Calculated properties

| compound | symmetry | case | theory | remark | substitution energy [eV] |
|---|---|---|---|---|---|
| orthorhombic ordered SrSi0.25Ge0.75 | Pmm2 | Al on the Ge site (site 1 of 3), 1 in 12 | SG4 | doubtful: it includes the strain energy of another functional's geometry | 0.8 |